When GeHf (space group P6₃/mmc, No. 194) (initial structure: NiAs type) is calculated with HSE12s (remark: doubtful: it includes the strain energy of another functional's geometry), the relative total energy (Fm3̄m phase taken as zero) is 111.4 meV atom⁻¹.